First-principles data

With DFT-HSE06, we obtain for Br_S in triclinic AgSO4 (space group P-1, triclinic) (1-in-6 replacement) (remark: doubtful: it includes the strain energy of another functional's geometry) a substitution energy E_sub of 7.68 eV.